Mg1 O1, titanium replacing magnesium paired with a magnesium-site vacancy, energetically preferred configuration in each charge state | hybrid DFT (HSE06) (remark: the supercell may bias an open shell's anisotropy; not checked against measurements) | shift of the defect formation energy on -1.5% hydrostatic volume change, q = -1, Fermi level pinned at the valence band maximum: 47 meV | shift of the defect formation energy on +1.5% hydrostatic volume change, q = -1, Fermi level pinned at the valence band maximum: -50 meV | ΔEf at -2% biaxial strain in the (001) plane, lowest-energy defect orientation, q = -1, EF = E_VBM: -28 meV | ΔEf at +2% biaxial strain in the (001) plane, lowest-energy defect orientation, q = -1, EF = E_VBM: -178 meV | formation energy at -1% strain under [110] uniaxial stress relative to the unstrained crystal, charge state -1, energetically most favourable orientation, Fermi level at the valence band maximum: -28 meV | formation energy at +1% strain under [110] uniaxial stress relative to the unstrained crystal, charge state -1, energetically most favourable orientation, Fermi level at the valence band maximum: -80 meV
Al1 Ga1 Sb2 in P4̄m2, tetragonal, nickel replacing gallium, alloy with an ordered atomic arrangement | r2SCAN+rVV10 with HSE06 band edges (remark: such peaks were too low in GaN; this method missed its lab check on levels) | luminescence band maximum for radiative capture of an electron by the defect with charge 0: 0.55 eV
P(CH3)3 adsorbed on Al/Cu-terminated η2-CuAl(001) (axes b < c < a) | detailed balance with unit sticking on r2SCAN+rVV10//rev-vdW-DF2 (remark: the same calculation in rev-vdW-DF2 missed its lab check on binding energies) | log10(kd/s⁻¹) for desorption at 200 °C: 1.0 | log10(kd/s⁻¹) for desorption at 300 °C: 3.6 | log10(kd/s⁻¹) for desorption at 400 °C: 5.4
H⁺ release from aqueous [Fe(C₃H₃O₄)(H₂O)₅]⁺ with elimination of H₂O to form dissolved [Fe(C₃H₂O₄)(H₂O)₄], ligand, in any protonation state: malonate | ωB97M-V/SMD//B3LYP-D4 with 12 explicit outer waters (remark: this method missed its lab check; the method's mean absolute error on like measurements is 1.6 log units) | ionisation constant pKa at 25 °C: 1.5 | standard reaction Gibbs energy at 25 °C: 8.7 kJ mol⁻¹
pristine Mo(110) slab, band of the bend of CH bonded to two C and two Mo (mixed with the C-C stretch of CH bonded to two C and two Mo; C-C stretch of CH bonded to two C and Mo; the 5th highest in wavenumber of 7 such; one mode per cell) at the reacting site before the step C5H5* → C5H4* + H* (earlier: Cp is adsorbed alone), slab model with a cell area of 1.1 nm² | r2SCAN+rVV10 | contribution of the assigned motion to the band: 34 %
Os in P6₃/mmc, hexagonal, F bound to a monovacancy, exposed to HF and H₂ at 1 bar each, equilibrium vacancy population, compound formation suppressed | r2SCAN+rVV10 on rescaled r2SCAN geometries (remark: not checked against measurements) | base-10 logarithm of the solid solubility of fluorine at 100 °C in atoms per matrix atom: -81.9 | base-10 logarithm of the solid solubility of fluorine at 400 °C in atoms per matrix atom: -47.3 | base-10 logarithm of the solid solubility of fluorine at 800 °C in atoms per matrix atom: -31.2
transition state for the gas-phase silylation reaction RuF₅ + SiHCl₃ → Ru(SiCl₃)F₄ + HF, quartet path | ωB97X-D3(BJ) | imaginary-mode wavenumber (magnitude): 1365 cm-1 | r(Ru–H) for the extra bond linking the two reactants: 1.80 Å | Mayer bond order of the extra ruthenium–hydrogen bond connecting the two reactant fragments: 0.25 | Σq_Hirshfeld (atoms of reactant 1): -0.21 e | total spin population on the atoms of the first reactant: 2.99
Si dangling bond (backed by three O) with added F near the interface of SiO2 on Si(001) under 1.5% biaxial tension, at a depth of 3.6 Å in amorphous SiO₂ from interface 2 | DFT (r2SCAN) (remark: one site in one model; the site was built around H, so may be tight; a lower structure may be missing; not checked against measurements) | passivation energy relative to F₂ molecules (negative if exothermic) with the Fermi level at Si midgap: -6.19 eV | E(products) − E(reactants) for passivation by HF yielding 1/2 H₂, with εF at silicon midgap: -3.37 eV
tetragonal SrTiO₃ in I4/mcm, tetragonal, cobalt replacing titanium, net spin moment: 1 μB for charge 0, 2 μB for charge -1, metastable defect configuration for charge -1 | DD-r2SCAN (remark: the spin is unsure; a lower electronic state was found; depends on the cell's size; may include a distortion of the host itself; such barriers missed their lab check, and real ones can be far lower) | ΔEb for e⁻ capture (Marcus), initial charge state 0: 0.35 eV | classical hole capture barrier at charge -1 from the configuration coordinate diagram: 0.02 eV | Marcus activation energy for hole capture by the defect in charge state -1: 0.01 eV
pristine ruthenium (0001) substrate, surface Ru atom (bonded to 9 Ru, and to 2 C of the adsorbate; 0.1 Å above the adsorbate-free surface's top heavy atom; one of 2 alike) beside intact adsorbed (benzene)(1,3-cyclohexadiene)ruthenium, θ = 0.99 nm⁻² | r2SCAN ΔSCF on r2SCAN+rVV10 geometries (remark: its lab check passed, but had no case like this; partly dissociated, with a bond stretched by over 18%) | Ru 3d5/2 binding energy (referenced to the Fermi level, calibrated to one measured line): 279.71 eV | ΔBE(Ru 3d5/2) vs. the substrate peak: -0.28 eV | initial-state part of BE(Ru 3d5/2) − BE(substrate Ru 3d5/2): -0.32 eV | ΔBE_final(Ru 3d5/2) vs. substrate peak: 0.04 eV
hydroxylated α-Al₂O₃(0001) surface with 15.3 bridging OH groups per nm², band of the antisymmetric C-H stretch of CH3 bonded to N (the higher in wavenumber of 2 such; 2 modes per cell) at the reacting site before the step O-H* + O-SiMe2(NMe2)* → (O)2SiMe2* + HNMe2 (earlier: SiMe2(NMe2)2 binds at O-H and loses NMe2 as HNMe2), slab model with a cell area of 1.4 nm² | r2SCAN+rVV10 | mean bond distance of the stretching bonds: 1.092 Å | Cartesian IFC between the bonded atoms in the bond direction: 30.1 eV/Å²
Ga vacancy near the pseudomorphic Al₀.₂₅Ga₀.₇₅N/GaN(0001) interface, GaN side of interface 1, the Ga-face (0001) of GaN facing Al₀.₂₅Ga₀.₇₅N, 6.2 Å in, 4 N neighbours | DFT (r2SCAN) (remark: one site in one model; a metastable level in HSE06; the defect moves or rebonds away from this site; the same calculation in HSE06 missed its lab check) | Et − Ev (+3/+2), GaN: 0.33 eV
gaseous ZrCl3(NiPr2), name: trichloro(diisopropylamido)zirconium | ωB97M-V without VV10//ωB97X-D3(BJ) | net dipole moment: 4.32 D
Ga1 Sb1, sulfur replacing antimony, in the q = +1 charge state | DFT (r2SCAN) | S displacement from the ideal lattice site: 0.00 Å
ZrAl3 in I4/mmm, D023 structure, in shear on (001) along [010], other stresses relaxed | DFT (r2SCAN) | stiffness of the softest long-wavelength acoustic mode at a shear strain of 23.4%: 14.6 GPa
initially bare Ag(111), after adsorbing 20.8 O per nm², reaction O(g) → O(surface), 0.86 nm² cell | rev-vdW-DF2//r2SCAN+rVV10 (remark: r2SCAN+rVV10 missed its lab check; a rebuilt layer, which a real surface needn't reach; the slab may be too thin) | mean energy change of the reaction on going from zero to this coverage: -3.46 eV
pristine copper (111) substrate, surface Cu atom (bonded to 9 Cu, and to Cl and Ge of the adsorbate; 0.1 Å above the adsorbate-free surface's top heavy atom; one of 2 alike) beside intact adsorbed GeCl2, θ = 1.14 nm⁻² | RPBE ΔSCF on r2SCAN+rVV10 geometries (remark: its lab check passed, but had no case like this; at best metastable, as a reacted form is lower) | Cu 2p3/2 binding energy (referenced to the Fermi level, calibrated to one measured line): 932.72 eV | ΔBE(Cu 2p3/2) vs. the substrate peak: -0.09 eV
one Kr atom on free-standing monolayer 1H-MoS2 with a hole of one ring (three Mo and three S columns) | rev-vdW-DF2 on r2SCAN+rVV10 geometries (remark: r2SCAN+rVV10 missed its lab check on the few such cases measured; the empty sheet may be in a higher spin state) | physisorption energy E_phys (negative if exothermic): -0.350 eV
amorphous Ga-Zn-O with Ga:Zn = 2:1, O atom (neighbours Ga at 1.83 Å (which has 4 O), Zn at 1.87 Å (3 O), Ga at 1.87 Å (5 O); 2.49 Å from the defect) at interstitial H (charge -1; as H on metal; nearest metals Ga at 1.6 Å, Zn at 1.9 Å, Ga at 3.0 Å, Ga at 3.3 Å and Ga at 3.6 Å) | LAK ΔSCF on r2SCAN geometries (remark: not checked against measurements; a learned potential made the glass; usually not the lowest form at this charge; includes a lasting rearrangement of the glass; without the cell's charged background, about 0.2 eV higher per unit of positive charge) | XPS chemical shift ΔEb of the O 1s level relative to its mean in the defect-free film: -0.39 eV
monoclinic ZrO2 in P21/c, Ti on Zr's site next to interstitial O, charge +1, spin 1/2, about C1 symmetry, nucleus: O with 3 Zr at 2.05 to 2.15 Å and 1 O at 2.36 Å, 2.36 Å from the atom with the most spin | hybrid DFT (HSE06) | p-projected spin magnetization within the atom's PAW sphere: 0.070 electrons
(101̄0)-oriented β-Si₃N₄ with 4.5 NH₂ and 4.5 NH surface species per nm², band of the antisymmetric C-H stretch of CH3 bonded to Si (6 modes per cell) at the reacting site after the step N-H* + SiMe3(NMe2) → N-SiMe3* + HNMe2, slab model with a cell area of 1.3 nm² | DFT (PBEsol) (remark: not checked against measurements; the product may have lower forms; rough, from few k-points) | absolute IR intensity A per cell (E ∥ surface, both directions summed): 49 km/mol
sinoite (Si₂N₂O), phosphorus replacing silicon paired with phosphorus replacing silicon, charge 0, atom: P with 3 N at 1.53 to 1.68 Å and 1 O at 1.58 Å, part of the defect | r2SCAN ΔSCF (remark: such values missed their lab check, which had only other elements) | P 2p BE shift referenced to the phosphorus-on-silicon defect with charge +1: -1.82 eV | initial-state component of the P 2p XPS chemical shift, referenced to phosphorus substituting for silicon in the +1 charge state: -1.85 eV | core-hole screening contribution to the P 2p binding-energy shift with respect to substitutional P_Si with charge +1: 0.03 eV
polar orthorhombic (Pca21) ZrO2 with Ba on 6.25% of the cation sites and Ta on 12.5% of the cation sites, stress-free, one quasi-random Zr26Ta4Ba2O64 cell, uniform polarization reversal with oxygen crossing the cation planes, through Pbcm | HSE06 on r2SCAN+rVV10 geometries | calculated band gap (at the transition state): 4.75 eV
amorphous In-Zn-O with In:Zn = 1:5, O atom (bonded to 1 In and 3 Zn; 3.83 Å from the defect) at an O vacancy (charge 0; the missing O was bonded to 2 In and 2 Zn; nearest metals In at 1.5 Å, Zn at 2.0 Å, In at 2.5 Å, Zn at 2.5 Å and Zn at 3.3 Å) | DFT (r2SCAN) (remark: not checked against measurements; a learned potential made the glass; includes a lasting rearrangement of the glass; with the core hole its sign may differ) | initial-state O 1s core-level binding energy shift relative to the O average in the defect-free film: 0.10 eV | initial-state ΔBE(O 1s) vs. the same atom without the defect: -0.26 eV
wurtzite GaN in P63mc, B on Ga's site next to Ca on Ga's site, charge 0, spin 1/2, about Cs symmetry, nucleus: B with 3 N at 1.45 to 1.54 Å, part of the defect, 2.9 Å from the atom with the most spin | PBEsol on HSE06 geometries | isotropic hyperfine parameter a for ¹¹B: 0.75 MHz | axial part b of the boron-11 hyperfine tensor (where A∥ = a + 2b): 0.56 MHz | nuclear quadrupole coupling constant of ¹¹B: 3.09 MHz | Voronoi atomic spin population ρ: 0.001 electrons
amorphous-phase GeSe, one N2 molecule | r2SCAN+rVV10 (remark: not checked against measurements; a learned potential made the glass; in some cells a lower path may be missing, or the top is approximate, as no saddle converged, or the barrier is only a lower bound for its path) | permeation energy barrier ΔE_perm (top of the easiest pathway through the glass, with the free gas as zero), median value for 5 cells: 1.47 eV | ZPE-corrected Ea for permeation (energy maximum on the lowest-barrier route through the amorphous solid, relative to the free gaseous permeant, median of 5 cells): 1.51 eV | median diffusion barrier over 5 cells (highest point on the lowest-barrier path through the glass, relative to the lowest-energy site): 1.45 eV | E_diff incl. ZPE (top of easiest path through the glass vs. lowest site, median of 5 cells): 1.46 eV
vacancy-compensated Ga-doped Pca2₁ ZrO₂, Ga on 12.5% of cation sites and vacancies on 3.12% of O sites, lattice-matched to the polar phase's (111) plane under 0% biaxial strain, own minimum-energy orientation, cation disorder from a single Zr₂₈Ga₄O₆₂ SQS | DFT (LDA) (remark: not checked against measurements; the best-oriented polar phase is strongly distorted) | minimum pseudocubic lattice parameter: 4.993 Å | intermediate axis length of the pseudocubic unit cell: 5.042 Å | longest cell edge in the pseudocubic setting: 5.195 Å
gas-phase reaction TaCl₅ + CH₃SH → Ta(CH₃S)Cl₄ + HCl | ωB97X-D3(BJ) | length of the newly formed Ta–S bond in the first product: 2.34 Å | Mayer bond order of the new Ta-S bond in the first product: 1.32 | Hirshfeld charge of Ta in the first product: 0.55 e | d(H–Cl) of the new bond in the second product: 1.28 Å | Mayer bond order of the second product's new hydrogen–chlorine bond: 0.99
In1 P1, rhodium replacing indium, total magnetization (μB): 2 for q = 0, 3 for q = -1 | DFT (r2SCAN) (remark: the spin is unsure; this method missed its lab check) | (-1/0) acceptor level above the valence band: 0.69 eV | (-1/0) acceptor level below the conduction band: 0.34 eV [lab value: In1 P1 (F-43m): defect level above the valence band = 0.73 eV (for Rh, single acceptor, substitutional on cation site, hole trap, approximate, deep level transient spectroscopy)]
vacant O site near the boundary between Al₂O₃ and GaN(0001), interface 2 between GaN (N face, (0001̄)) and amorphous Al₂O₃, 1.1 Å into the Al₂O₃ | hybrid DFT (HSE06) (remark: one site in one model; one charge is only metastable; the glass itself may hold the carrier; the defect moves or rebonds away from this site; this method missed its lab check) | Et − Ev (0/-1), GaN: 3.77 eV | Et − Ev (-1/-2), GaN: 4.11 eV
a bilayer of α-In2Se3-type In2S3 (fourfold side up) on α-In2Se3-type In2S3 (fourfold side down) sliding from AbBcA BaCcB to AbBcA CbAaC stacking, at -2% biaxial strain, sites lettered from the bottom, anions in capitals | rev-vdW-DF2 (remark: the same calculation in r2SCAN+rVV10 missed its lab check; a layer's own planes slip at some shifts, so it may keep its form only by symmetry) | shear domain wall thickness in the FK model: 3.50 nm
hydroxylated wurtzite ZnO(101̄0) with 3.0 on-top OH, 3.0 μ-OH and 3.0 H₂O per square nanometre, Hf atom (in C8H25HfN4; bonded to 4 N, and to O of the surface) of reacted Hf(NMe2)4 (turned into C8H25HfN4 (with H from the slab, on O)), θ = 0.75 nm⁻² | r2SCAN+rVV10 (remark: other products may be lower) | smallest bonded Hf–N distance: 2.03 Å | longest Hf–N bond: 2.41 Å | bond length between adsorbate Hf and surface O: 2.03 Å | height h above the top non-H atom of the adsorbate-free slab: 2.0 Å